Formula & Symmetry & System & Theory & Remark & Result \\
\hline
ordered Si$_{0.5}$Ge$_{0.25}$Sn$_{0.25}$ & R3m & +1% uniaxial strain along [0001] & RPBE & - & theoretical E$_{gap}$ 0.00 eV \\
AuPd2 & P-3m1 & - & GGA-PBEsol & - & crystallographic density D$_{x}$ 14.76 g/cc; average nearest-neighbor distance ⟨d$_{NN}$⟩ 2.757 Å; a 2.792 Å; cell length c 6.830 Å; average of the 12 shortest interatomic distances from the Pd site 2.785 Å \\
LuAlGa$_{2}$O$_{6}$ & Cm & - & MACE-MPA-0 (machine-learned potential) & doubtful & bulk modulus K 137 GPa \\
Ga$_{3}$B$_{2}$N$_{5}$ & I$\bar{4}$m2 & - & r²SCAN & - & m$_{e}$* 0.34 m_e \\